Calculated properties

Compound, Case, Functional, Remark, Result
one Ne atom on free-standing monolayer 1H-MoS2 with two neighbouring S vacancies in the upper face, TS geometry for crossing the membrane, HSE06-D3(BJ) on r2SCAN+rVV10 geometries, bonds of the sheet break open; new bonds form within the sheet, "magnetic moment from the integrated net spin density 2 μ_B; largest antiparallel local magnetic moment (magnitude, within the PAW sphere) 0.55 μ_B; largest local magnetic moment (magnitude, within the PAW sphere) 0.74 μ_B; calculated Γ-point band gap (79-atom sheet supercell) 0.70 eV"
cleavage of adsorbed HI into coadsorbed H and I on an Mo(321) surface with a preexisting I coverage of 6.3 nm⁻², surface cell area 1.11 nm², harmonic transition-state theory on rev-vdW-DF2, this method missed its lab check on clean surfaces' barriers; any barrier to entering the layer is left out, "log10 of the reactive uptake coefficient at 300 °C, excluding site blocking by the layer 0.0"
silicon nitride wet-etch step in which aqueous F⁻ with NH4⁺ breaks the Si-N bond of the model cluster Si(OH)F2-NHSiH3, "microsolvated by 3 additional H2O, c(preassociated etchant) = 1 mol/L, associative path", B3LYP-D4/C-PCM, this method missed its lab check; ωB97M-V's Si-N barriers are far below those from measured etch rates, G(top) − G(bottom) at 25 °C for the two points that set the ωB97M-V barrier 41.5 kJ/mol
bare Co(0001) slab, "surface Co atom (bonded to 9 Co, and to Si of the adsorbate; level with the adsorbate-free surface's top heavy atom) beside the adsorbed product of the step SiCl4 → SiCl3* + Cl*, surface coverage 1.19 nm⁻²", r2SCAN+rVV10, the product may have lower forms, shortest Co-Co bond distance 2.39 angstrom; max. Co-Co bond distance 2.50 angstrom; r(Co_surf–Si_ads) 2.18 angstrom
O vacancy close to the o-Hf0.5Zr0.5O2(100)/a-Al2O3 heterointerface, "interface 1, depth 1.3 Å into a-Al2O3, 3 aluminum neighbors", HSE06, one site in one model; includes a wider rearrangement of the stack; not converged with the cell's size; a lower structure may be missing; this method missed its lab check; includes rebonding, configuration-coordinate difference ΔQ between the +2 and 0 charge states 19.5 amu^½ Å
clean AlN(11-20), "reaction C3H8(g) → CH(CH3)2* + H* (dissociative adsorption; CH(CH3)2 goes to the Al atom and H to the N atom) at two bonded surface atoms (bare Al and bare N), 1.07 nm² cell", r2SCAN+rVV10, -, zero-point energy correction to the activation barrier from the adsorbed state -0.13 eV; ΔZPE‡ relative to the separated reactants -0.10 eV; ZPE correction to E_ads (before reaction) 0.02 eV; ZPE(product) − ZPE(separated reactants) -0.02 eV
"bare, unpassivated amorphous InGaZnO4", "C atom (bonded to 3 H and N; one of 8 alike) of intact adsorbed Ti(NMe2)4, surface coverage 0.86 nm⁻²", HSE06 ΔSCF on r2SCAN+rVV10 geometries, "not checked against measurements; one small patch, and a learned potential made the glass; at best metastable, as a reacted form is lower", "core-level C 1s binding-energy shift relative to C bonded to 3 H and N in gaseous Ti(NMe2)4, a mean over 8 such atoms 0.39 eV"
"In-Ga-Zn oxide (amorphous, 3:2:1 metal atomic ratio)", "O atom (bonded to 1 In and 3 Ga; 2.42 Å from the defect) at interstitial H (charge -1; as H on metal; nearest metals In at 1.8 Å, Ga at 2.0 Å, Zn at 2.0 Å, Ga at 2.8 Å and Ga at 3.1 Å)", LAK on r2SCAN geometries, such values missed their lab check; a learned potential made the glass; usually not the lowest form at this charge, C_Q(¹⁷O) 4.75 MHz
near-interface In_Hf in an a-HfO2/a-InGaZn4O7 stack, "interface 1, depth 2.6 Å into a-HfO2, 7 oxygen neighbors", r2SCAN, one site in one model; includes a wider rearrangement of the stack; involves a charge at which the stack's own anions bond to each other; the same calculation in HSE06 missed its lab check, "effective electron correlation energy, U_eff, of the defect in charge state 0 -0.13 eV"
bare Al(111), "ordered monolayer of the phosphonic acid C12H27O3P (R-PO(OH)2 → RPO3* + H2, R = dodecyl), 4.84 molecules per nm², 1 per cell", BEEF-vdW on rev-vdW-DF2 geometries, "this kind of calculation missed its lab check; such changes were mostly too negative; a thicker slab binds a little more weakly; the molecules pull a cation off the surface, and may etch it", WF shift vs. uncoated substrate -1.74 eV
aqueous-phase Si–N bond breaking by HF in silicon nitride modeled by the Si(NH2)2(OH)-NHSiH3 cluster, "with 2 extra explicit water molecules and 1 M etchant, via an associative route", PBE0-D3(BJ)/SMD//B3LYP-D4, "this method missed its lab check; the change with temperature is unreliable; probably overstates the barrier, as another protonated group would leave first; a deeper minimum may come first, from which it would be higher; ωB97M-V's Si-N barriers are far below those from measured etch rates", log10(k_Eyring/s⁻¹) per bond at 80 °C with 1 mol/L etchant 6.1
Ga-Zn-O in the amorphous phase (Ga:Zn at. ratio 5:1), "Ga atom (with a share of the trapped electrons; neighbours O at 1.85, 1.90, 1.98 and 2.34 Å; nearest metal Ga at 2.39 Å; 4.15 Å from the defect) at interstitial H (charge -1; as a hydroxyl; nearest metals Ga at 2.4 Å, Zn at 2.5 Å, Zn at 2.5 Å, Ga at 2.6 Å and Ga at 2.7 Å)", HSE06 ΔSCF on r2SCAN geometries, "not checked against measurements; a learned potential made the glass; metals trap two of the electrons; includes a lasting rearrangement of the glass; without the cell's charged background, about 0.2 eV higher per unit of positive charge", Ga 2p BE shift vs. mean Ga BE of the defect-free film -0.47 eV
theta-alumina, "nearest-neighbor Hf_{Al}–Hf_{Al} pair, lowest-energy configuration for each charge state", DD-r2SCAN, the supercell may bias an open shell's anisotropy; not checked against measurements, "dE_f/dε_∥ ((001) biaxial strain, tension positive, charge state +1, EF = E_VBM) -403 meV/%; first derivative of the defect formation energy with respect to tensile strain, [100] uniaxial stress, q = +1, Fermi level pinned at the top of the valence band -105 meV/%"
bare Cu(100) slab, "C atom (in CO; bonded to O, and to 4 Cu of the surface) of the adsorbed product of the step CoCp(CO)2 → Co(C5H5)(CO)* + CO*, surface coverage 0.99 nm⁻²", RPBE ΔSCF on r2SCAN+rVV10 geometries, not checked against measurements; the product may have lower forms, vacuum-referenced C 1s binding-energy shift ΔEb (adsorbate-free work function φ added) from C attached to O and Co in gaseous (η⁵-C₅H₅)Co(CO)₂ -2.73 eV
the reaction Ni(EtCp)* → Ni* + (EtCp)* on Ni/Si-terminated NiSi(010) (axes b < a < c), -, rev-vdW-DF2, this method puts whole depositions too far uphill, ΔrE for separately adsorbed species -0.26 eV
Ru(0001) surface with a 1/4 ML p(2×2) oxygen adlayer in hcp hollow sites, "surface Ru atom (bonded to O and 9 Ru, and to Pt of the adsorbate; 1.1 Å below the adsorbate-free surface's top heavy atom; one of 3 alike) beside intact adsorbed Pt(MeCp)Me3, surface coverage 0.99 nm⁻²", RPBE ΔSCF on r2SCAN+rVV10 geometries, "its lab check passed, but had no case like this; partly dissociated, with a bond stretched by over 18%", "Ru 3d5/2 binding energy (referenced to the Fermi level, calibrated to one measured line) 280.09 eV; Ru 3d5/2 relative binding energy (substrate line set to zero) 0.10 eV"